DFT results

Cs3NiCoO5 in P3m1
functional: DFT (r2SCAN)
density: 4.18 g/cm³
energy above competing phases: 69 meV/atom
cohesive energy: 3.91 eV/atom

CrV₃Si₈ in C222, spin-unpolarized
functional: DFT (r2SCAN)
density: 4.84 g/cm³
cohesive energy: 4.94 eV/atom
states at Fermi level: 0.47 per eV per atom